Computed values

hybrid DFT (HSE06) run on HfZrO4 in Pc, La on Zr's site next to Ta on Hf's site, polar orthorhombic phase, Hf and Zr in alternate (001) planes, charge -1, spin 1/2, about C1 symmetry, nucleus: Zr with 7 O at 2.04 to 2.26 Å, 3.45 Å from the atom with the most spin finished: net spin on the atom (in its Voronoi cell) = 0.009 electrons, net s spin on the atom (in its PAW sphere) = 0.002 electrons, net d spin on the atom (in its PAW sphere) = 0.007 electrons
DD-PBE0 on HSE06 geometries run on HfO2 in Pca21, Ti on Hf's site next to a vacancy of O, charge -1, spin 1/2, on the O site with 4 Hf at a mean 2.18 Å, about C1 symmetry, nucleus: Hf with 7 O at 2.03 to 2.25 Å, 3.91 Å from the atom with the most spin (remark: the electron may be partly the host's own) finished: net spin on the atom (in its Voronoi cell) = 0.003 electrons
DD-PBE0 on HSE06 geometries run on 4H-SiC in P63mc, B on Si's site next to interstitial F, 4H polytype, charge -1, spin 1/2, on the quasi-cubic site of Si, about C1 symmetry, nucleus: Si with 4 C at 1.83 to 1.89 Å, 4.29 Å from the atom with the most spin (remark: this charge is never the stable one) finished: net spin on the atom (in its Voronoi cell) = 0.015 electrons
DD-PBE0 on HSE06 geometries run on w-aluminum nitride, Hf substituting for Al paired with Be substituting for Al, charge -1, spin 1/2, about C1 symmetry, nucleus: Hf with 5 N at 2.00 to 2.74 Å, part of the defect and with the most spin finished: net spin on the atom (in its Voronoi cell) = 0.390 electrons
PBEsol on HSE06 geometries run on monoclinic zirconium dioxide, Y substituting for Zr paired with La substituting for Zr, charge -1, spin 1/2, about C1 symmetry, nucleus: La with 7 O at 2.26 to 2.45 Å, part of the defect, 2.31 Å from the atom with the most spin (remark: this charge is never the stable one) finished: net spin on the atom (in its Voronoi cell) = 0.035 electrons
hybrid DFT (HSE06) run on diamond-cubic Ge in Fd-3m, interstitial H, at the measured lattice, charge 0, spin 1/2, about D3d symmetry, nucleus: Ge with 4 Ge at 2.43 to 2.45 Å, 3.71 Å from the atom with the most spin, mean of 6 alike (remark: this charge is never the stable one; probably depends on the cell's size) finished: net spin on the atom (in its Voronoi cell) = 0.013 electrons, net s spin on the atom (in its PAW sphere) = 0.003 electrons, net d spin on the atom (in its PAW sphere) = 0.002 electrons
r²SCAN on HSE06 geometries run on β-Si3N4 in P63/m, B on Si's site next to Hf on Si's site, charge 0, spin 1/2, about Cs symmetry, nucleus: Si with 4 N at 1.69 to 1.76 Å, 1.76 Å from the atom with the most spin finished: net spin on the atom (in its Voronoi cell) = 0.004 electrons